Computed values

According to LAK on r2SCAN geometries, an O atom (bonded to 2 In and 1 Ga; 3.81 Å from the defect) at an O vacancy holding two H (charge +2; as one H on metal and a hydroxyl; the missing O was bonded to 2 In, 1 Ga and 1 Zn; nearest metals Ga at 1.7 Å, Zn at 2.0 Å, In at 2.6 Å, In at 2.9 Å and Ga at 3.1 Å) in low-density amorphous structure of InGaZnO4 at 5.53 grams per cubic centimetre (remark: such values missed their lab check; a learned potential made the glass) has an oxygen-17 quadrupolar coupling C_Q of 4.46 MHz.